Relaxed structures from a DFT study of AlH2(N(CH3)3) adsorbed on Al-terminated Ni2Al3(10-11)

They can include metastable forms and reference structures, such as a clean host or a free molecule. Learned potentials proposed many of the starting structures, and made any amorphous part.

A slab (Al61C3H11NNi30), relaxed in rev-vdW-DF2 with the first 50 atoms held:
106
Lattice="11.7163 0 0 -5.5533 10.3166 0 0 0 27.5" pbc="T T F"
Al 5.361 1.13 6
Al 1.908 3.193 6
Al -1.546 5.256 6
Al 6.716 7.32 6
Al 3.262 9.383 6
Al 2.685 0.572 6.107
Al 8.154 1.882 6.054
Al -0.769 2.635 6.107
Al 4.7 3.946 6.054
Al 7.493 4.698 6.107
Al 1.246 6.009 6.054
Al 4.039 6.762 6.107
Al -2.208 8.072 6.054
Al 0.585 8.825 6.107
Al 6.055 10.136 6.054
Ni 9.837 0.777 7.418
Ni 6.383 2.841 7.418
Ni 2.929 4.904 7.418
Ni -0.524 6.967 7.418
Ni -3.978 9.031 7.418
Ni 7.162 0.221 7.528
Ni 3.708 2.284 7.528
Ni 0.254 4.348 7.528
Ni -3.2 6.411 7.528
Ni 5.063 8.474 7.528
Al 2.598 0.427 8.839
Al -0.856 2.49 8.839
Al 7.407 4.553 8.839
Al 3.953 6.617 8.839
Al 0.499 8.68 8.839
Al 5.391 1.179 8.892
Al 8.184 1.932 8.946
Al 1.937 3.243 8.892
Al 4.73 3.995 8.946
Al -1.517 5.306 8.892
Al 1.276 6.059 8.946
Al 6.746 7.369 8.892
Al -2.178 8.122 8.946
Al 3.292 9.433 8.892
Al 6.085 10.185 8.946
Ni 7.074 0.074 10.257
Ni 3.62 2.138 10.257
Ni 0.166 4.201 10.257
Ni -3.287 6.264 10.257
Ni 4.975 8.328 10.257
Ni 0.945 1.582 10.366
Ni 9.207 3.645 10.366
Ni 5.753 5.708 10.366
Ni 2.299 7.771 10.366
Ni -1.155 9.835 10.366
Al 8.093 1.808 11.636
Al 1.213 5.919 11.642
Al -2.254 7.988 11.646
Al 6.003 10.056 11.642
Al 2.618 0.456 11.712
Al -0.839 2.522 11.712
Al 4.642 3.859 11.653
Al 7.413 4.572 11.712
Al 0.511 8.708 11.713
Al 5.419 1.217 11.761
Al 1.957 3.283 11.756
Al -1.478 5.346 11.763
Al 3.994 6.664 11.766
Al 6.77 7.414 11.761
Al 3.307 9.49 11.753
Ni 9.879 0.876 13.231
Ni 0.834 1.397 13.193
Ni 6.415 2.923 13.242
Ni 9.104 3.465 13.194
Ni 2.984 4.966 13.238
Ni 5.639 5.487 13.223
Ni 2.183 7.608 13.17
Ni -1.272 9.634 13.213
Ni -0.463 7.05 13.252
Ni -3.92 9.137 13.252
Al 7.985 1.617 14.403
Al 1.126 5.773 14.43
Al 6.656 7.362 14.448
Al -2.405 7.739 14.408
Al 3.273 9.369 14.447
Al 5.88 9.891 14.421
Al 2.737 0.664 14.469
Al 5.371 1.092 14.457
Al -0.748 2.673 14.487
Al 1.866 3.192 14.45
Al 4.513 3.635 14.514
Al 7.569 4.738 14.504
Al -1.508 5.226 14.46
Al 0.63 8.879 14.478
Al 3.961 6.792 14.593
H 4.752 4.072 16.216
H 7.143 4.658 16.202
Al 5.615 5.576 16.178
H 7.843 6.181 18.144
H 6.772 7.606 18.069
N 5.773 5.751 18.261
H 4.367 7.332 18.278
H 6.892 3.969 18.47
H 3.674 5.71 18.531
H 5.127 3.772 18.638
C 6.929 6.633 18.553
C 4.524 6.363 18.771
C 5.979 4.42 18.879
H 7.037 6.77 19.643
H 4.588 6.502 19.864
H 6.072 4.518 19.974

A slab (Al61C3H11NNi30), relaxed in rev-vdW-DF2 with the first 50 atoms held:
106
Lattice="11.7163 0 0 -5.5533 10.3166 0 0 0 27.5" pbc="T T F"
Al 5.361 1.13 6
Al 1.908 3.193 6
Al -1.546 5.256 6
Al 6.716 7.32 6
Al 3.262 9.383 6
Al 2.685 0.572 6.108
Al 8.154 1.882 6.054
Al -0.769 2.635 6.108
Al 4.7 3.946 6.054
Al 7.493 4.698 6.108
Al 1.246 6.009 6.054
Al 4.039 6.762 6.108
Al -2.208 8.072 6.054
Al 0.585 8.825 6.108
Al 6.055 10.136 6.054
Ni 9.837 0.777 7.418
Ni 6.383 2.841 7.418
Ni 2.929 4.904 7.418
Ni -0.524 6.967 7.418
Ni -3.978 9.031 7.418
Ni 7.162 0.221 7.528
Ni 3.708 2.284 7.528
Ni 0.254 4.348 7.528
Ni -3.2 6.411 7.528
Ni 5.063 8.474 7.528
Al 2.598 0.427 8.839
Al -0.856 2.49 8.839
Al 7.407 4.553 8.839
Al 3.953 6.617 8.839
Al 0.499 8.68 8.839
Al 5.391 1.179 8.892
Al 8.184 1.932 8.946
Al 1.937 3.243 8.892
Al 4.73 3.995 8.946
Al -1.517 5.306 8.892
Al 1.276 6.059 8.946
Al 6.746 7.369 8.892
Al -2.178 8.122 8.946
Al 3.292 9.433 8.892
Al 6.085 10.185 8.946
Ni 7.074 0.074 10.257
Ni 3.62 2.138 10.257
Ni 0.166 4.201 10.257
Ni -3.287 6.264 10.257
Ni 4.975 8.328 10.257
Ni 0.945 1.582 10.366
Ni 9.207 3.645 10.366
Ni 5.753 5.708 10.366
Ni 2.299 7.771 10.366
Ni -1.155 9.835 10.366
Al 4.656 3.858 11.638
Al 1.198 5.929 11.639
Al -2.264 7.992 11.639
Al 2.611 0.458 11.716
Al 8.118 1.781 11.674
Al 7.428 4.579 11.715
Al 3.965 6.643 11.711
Al 0.516 8.704 11.713
Al 5.983 10.056 11.675
Al 5.413 1.22 11.758
Al -0.83 2.533 11.766
Al 1.976 3.285 11.755
Al -1.498 5.361 11.755
Al 6.77 7.408 11.76
Al 3.318 9.476 11.782
Ni 0.846 1.402 13.175
Ni 6.422 2.916 13.243
Ni 9.096 3.473 13.174
Ni 5.645 5.527 13.164
Ni 2.179 7.572 13.208
Ni -3.932 9.101 13.244
Ni -1.263 9.653 13.166
Ni 9.893 0.871 13.322
Ni 2.994 4.997 13.267
Ni -0.473 7.068 13.268
Al 1.96 3.141 14.443
Al 4.571 3.704 14.427
Al -1.617 5.277 14.443
Al 1.039 5.661 14.39
Al -2.361 7.843 14.427
Al 2.704 0.592 14.48
Al 5.324 1.115 14.454
Al 7.963 1.705 14.54
Al 7.502 4.726 14.478
Al 4.106 6.851 14.466
Al 6.719 7.279 14.457
Al 0.63 8.923 14.472
Al 3.246 9.366 14.461
Al 5.986 9.884 14.543
Al -0.68 2.783 14.584
Al 10.021 1.093 16.146
H 8.359 1.814 16.213
H 5.897 10.27 16.22
H 4.772 8.846 17.799
H 3.017 9.162 17.788
N 9.779 0.547 18.154
H 7.725 1.048 18.28
C 3.965 9.407 18.288
H 0.156 0.32 18.386
H 8.847 2.384 18.65
H -0.464 1.958 18.731
C 11.051 0.884 18.845
C 8.668 1.308 18.776
H 3.908 9.132 19.356
H 8.605 1.065 19.85
H 10.975 0.628 19.915

A slab (Al61C3H11NNi30), relaxed in rev-vdW-DF2 with the first 50 atoms held:
106
Lattice="11.7163 0 0 -5.5533 10.3166 0 0 0 27.5" pbc="T T F"
Al 5.361 1.13 6
Al 1.908 3.193 6
Al -1.546 5.256 6
Al 6.716 7.32 6
Al 3.262 9.383 6
Al 2.685 0.572 6.107
Al 8.154 1.882 6.054
Al -0.769 2.635 6.107
Al 4.7 3.946 6.054
Al 7.493 4.698 6.107
Al 1.246 6.009 6.054
Al 4.039 6.762 6.107
Al -2.208 8.072 6.054
Al 0.585 8.825 6.107
Al 6.055 10.136 6.054
Ni 9.837 0.777 7.418
Ni 6.383 2.841 7.418
Ni 2.929 4.904 7.418
Ni -0.524 6.967 7.418
Ni -3.978 9.031 7.418
Ni 7.162 0.221 7.528
Ni 3.708 2.284 7.528
Ni 0.254 4.348 7.528
Ni -3.2 6.411 7.528
Ni 5.063 8.474 7.528
Al 2.598 0.427 8.839
Al -0.856 2.49 8.839
Al 7.407 4.553 8.839
Al 3.953 6.617 8.839
Al 0.499 8.68 8.839
Al 5.391 1.179 8.892
Al 8.184 1.932 8.946
Al 1.937 3.243 8.892
Al 4.73 3.995 8.946
Al -1.517 5.306 8.892
Al 1.276 6.059 8.946
Al 6.746 7.369 8.892
Al -2.178 8.122 8.946
Al 3.292 9.433 8.892
Al 6.085 10.185 8.946
Ni 7.074 0.074 10.257
Ni 3.62 2.138 10.257
Ni 0.166 4.201 10.257
Ni -3.287 6.264 10.257
Ni 4.975 8.328 10.257
Ni 0.945 1.582 10.366
Ni 9.207 3.645 10.366
Ni 5.753 5.708 10.366
Ni 2.299 7.771 10.366
Ni -1.155 9.835 10.366
Al 8.092 1.807 11.637
Al 1.209 5.919 11.636
Al -2.259 7.985 11.631
Al 6.002 10.049 11.63
Al 2.619 0.462 11.728
Al -0.844 2.505 11.705
Al 4.641 3.846 11.673
Al 7.422 4.564 11.707
Al 3.955 6.636 11.706
Al 0.506 8.697 11.706
Al 5.422 1.209 11.8
Al 1.949 3.285 11.797
Al -1.489 5.344 11.763
Al 6.766 7.403 11.759
Al 3.312 9.476 11.763
Ni 0.842 1.373 13.185
Ni 9.124 3.458 13.181
Ni 5.664 5.558 13.152
Ni 2.174 7.609 13.181
Ni -3.953 9.073 13.217
Ni -1.289 9.647 13.187
Ni 9.861 0.866 13.255
Ni 6.415 2.945 13.262
Ni 3.007 4.983 13.258
Ni -0.458 7.029 13.255
Al 7.97 1.647 14.416
Al 1.126 5.731 14.414
Al -2.373 7.76 14.388
Al 5.858 9.841 14.387
Al 5.32 1.13 14.534
Al -0.704 2.667 14.467
Al 1.935 3.153 14.524
Al 7.557 4.758 14.461
Al -1.519 5.211 14.463
Al 4.062 6.848 14.46
Al 6.7 7.292 14.485
Al 0.582 8.893 14.467
Al 3.207 9.387 14.461
Al 2.598 0.428 14.566
Al 4.681 3.916 14.599
Al 3.628 2.139 16.243
H 2.638 0.49 16.274
H 4.585 3.745 16.315
H 1.553 1.166 18.194
N 3.478 2.047 18.29
H 1.557 2.946 18.301
H -1.913 10.252 18.29
H 5.188 0.806 18.471
H 5.197 3.238 18.642
H 3.663 4.141 18.566
C 2.038 2.03 18.666
C 4.13 0.796 18.763
C 4.137 3.218 18.923
H 1.94 1.962 19.763
H 4.042 0.722 19.861
H 4.041 3.148 20.02

A slab (Al61C3H11NNi30), relaxed in rev-vdW-DF2 with the first 50 atoms held:
106
Lattice="11.7163 0 0 -5.5533 10.3166 0 0 0 27.5" pbc="T T F"
Al 5.361 1.13 6
Al 1.908 3.193 6
Al -1.546 5.256 6
Al 6.716 7.32 6
Al 3.262 9.383 6
Al 2.685 0.572 6.107
Al 8.154 1.882 6.054
Al -0.769 2.635 6.107
Al 4.7 3.946 6.054
Al 7.493 4.698 6.107
Al 1.246 6.009 6.054
Al 4.039 6.762 6.107
Al -2.208 8.072 6.054
Al 0.585 8.825 6.107
Al 6.055 10.136 6.054
Ni 9.837 0.777 7.418
Ni 6.383 2.841 7.418
Ni 2.929 4.904 7.418
Ni -0.524 6.967 7.418
Ni -3.978 9.031 7.418
Ni 7.162 0.221 7.528
Ni 3.708 2.284 7.528
Ni 0.254 4.348 7.528
Ni -3.2 6.411 7.528
Ni 5.063 8.474 7.528
Al 2.598 0.427 8.839
Al -0.856 2.49 8.839
Al 7.407 4.553 8.839
Al 3.953 6.617 8.839
Al 0.499 8.68 8.839
Al 5.391 1.179 8.892
Al 8.184 1.932 8.946
Al 1.937 3.243 8.892
Al 4.73 3.995 8.946
Al -1.517 5.306 8.892
Al 1.276 6.059 8.946
Al 6.746 7.369 8.892
Al -2.178 8.122 8.946
Al 3.292 9.433 8.892
Al 6.085 10.185 8.946
Ni 7.074 0.074 10.257
Ni 3.62 2.138 10.257
Ni 0.166 4.201 10.257
Ni -3.287 6.264 10.257
Ni 4.975 8.328 10.257
Ni 0.945 1.582 10.366
Ni 9.207 3.645 10.366
Ni 5.753 5.708 10.366
Ni 2.299 7.771 10.366
Ni -1.155 9.835 10.366
Al 4.655 3.858 11.636
Al 1.197 5.928 11.64
Al -2.264 7.992 11.637
Al 2.611 0.455 11.713
Al 8.118 1.78 11.674
Al 7.426 4.578 11.712
Al 3.965 6.642 11.711
Al 0.515 8.705 11.714
Al 5.982 10.055 11.676
Al 5.412 1.22 11.758
Al -0.828 2.537 11.77
Al 1.976 3.284 11.755
Al -1.499 5.361 11.756
Al 6.771 7.407 11.759
Al 3.317 9.474 11.791
Ni 0.846 1.403 13.171
Ni 6.419 2.919 13.239
Ni 9.097 3.473 13.17
Ni 5.643 5.524 13.165
Ni 2.181 7.575 13.205
Ni -3.928 9.099 13.241
Ni -1.265 9.65 13.167
Ni 9.892 0.868 13.322
Ni 2.991 4.996 13.267
Ni -0.472 7.065 13.268
Al 1.94 3.148 14.443
Al 4.561 3.692 14.422
Al -1.601 5.262 14.444
Al 1.049 5.678 14.397
Al -2.366 7.829 14.422
Al 2.707 0.6 14.473
Al 5.329 1.11 14.453
Al 7.963 1.718 14.537
Al 7.508 4.732 14.471
Al 4.102 6.843 14.468
Al 6.712 7.283 14.455
Al 0.628 8.919 14.475
Al 3.247 9.36 14.478
Al 6.002 9.893 14.544
Al -0.699 2.753 14.601
Al 9.981 1.024 16.14
H 8.361 1.849 16.208
H 5.932 10.305 16.22
H 3.818 8.627 17.61
H 2.014 10.26 17.794
H 5.491 9.101 17.995
N 9.622 0.357 18.098
C 4.44 9.245 18.273
H 7.917 1.585 18.395
C 8.197 0.529 18.478
H -0.186 1.067 18.682
H 10.205 2.253 18.847
C 10.479 1.197 18.973
H 4.283 8.948 19.324
H 8.047 0.183 19.516
H 10.348 0.903 20.028

A slab (Al61C3H11NNi30), relaxed in rev-vdW-DF2 with the first 50 atoms held:
106
Lattice="11.7163 0 0 -5.5533 10.3166 0 0 0 27.5" pbc="T T F"
Al 5.361 1.13 6
Al 1.908 3.193 6
Al -1.546 5.256 6
Al 6.716 7.32 6
Al 3.262 9.383 6
Al 2.685 0.572 6.107
Al 8.154 1.882 6.054
Al -0.769 2.635 6.107
Al 4.7 3.946 6.054
Al 7.493 4.698 6.107
Al 1.246 6.009 6.054
Al 4.039 6.762 6.107
Al -2.208 8.072 6.054
Al 0.585 8.825 6.107
Al 6.055 10.136 6.054
Ni 9.837 0.777 7.418
Ni 6.383 2.841 7.418
Ni 2.929 4.904 7.418
Ni -0.524 6.967 7.418
Ni -3.978 9.031 7.418
Ni 7.162 0.221 7.528
Ni 3.708 2.284 7.528
Ni 0.254 4.348 7.528
Ni -3.2 6.411 7.528
Ni 5.063 8.474 7.528
Al 2.598 0.427 8.839
Al -0.856 2.49 8.839
Al 7.407 4.553 8.839
Al 3.953 6.617 8.839
Al 0.499 8.68 8.839
Al 5.391 1.179 8.892
Al 8.184 1.932 8.946
Al 1.937 3.243 8.892
Al 4.73 3.995 8.946
Al -1.517 5.306 8.892
Al 1.276 6.059 8.946
Al 6.746 7.369 8.892
Al -2.178 8.122 8.946
Al 3.292 9.433 8.892
Al 6.085 10.185 8.946
Ni 7.074 0.074 10.257
Ni 3.62 2.138 10.257
Ni 0.166 4.201 10.257
Ni -3.287 6.264 10.257
Ni 4.975 8.328 10.257
Ni 0.945 1.582 10.366
Ni 9.207 3.645 10.366
Ni 5.753 5.708 10.366
Ni 2.299 7.771 10.366
Ni -1.155 9.835 10.366
Al 8.108 1.798 11.646
Al 4.648 3.866 11.642
Al 1.186 5.935 11.636
Al 6.022 10.045 11.642
Al -0.843 2.518 11.713
Al 7.427 4.582 11.711
Al 3.97 6.649 11.712
Al -2.266 7.986 11.654
Al 0.505 8.698 11.712
Al 2.639 0.475 11.767
Al 5.416 1.224 11.759
Al 1.952 3.3 11.753
Al -1.489 5.344 11.761
Al 6.766 7.41 11.756
Al 3.331 9.473 11.763
Ni 0.83 1.418 13.171
Ni 9.09 3.444 13.213
Ni 2.971 5.003 13.231
Ni 5.642 5.524 13.193
Ni -0.492 7.049 13.242
Ni 2.196 7.591 13.194
Ni -3.924 9.093 13.239
Ni -1.269 9.614 13.224
Ni 9.899 0.86 13.253
Ni 6.442 2.947 13.251
Al 5.301 1.173 14.445
Al 7.955 1.547 14.408
Al 1.92 3.178 14.448
Al 4.526 3.702 14.421
Al 1.077 5.743 14.402
Al 5.934 9.9 14.43
Al -0.724 2.689 14.478
Al 7.546 4.792 14.468
Al -1.536 5.218 14.457
Al 4.06 6.799 14.487
Al 6.674 7.319 14.451
Al -2.395 7.76 14.514
Al 0.663 8.867 14.502
Al 3.302 9.352 14.46
Al 2.608 0.602 14.595
H -2.152 8.193 16.217
H 0.239 8.797 16.201
Al -1.295 9.7 16.179
H 5.206 1.493 18.099
H 6.412 0.18 18.165
H 2.839 0.978 18.288
N -1.158 9.862 18.266
H 0.136 8.203 18.473
H -3.244 9.608 18.52
C 5.456 0.534 18.574
H -1.602 7.822 18.608
C 3.088 0.024 18.773
C -0.825 8.551 18.871
H 5.545 0.669 19.666
H 3.13 0.157 19.868
H -0.76 8.644 19.969
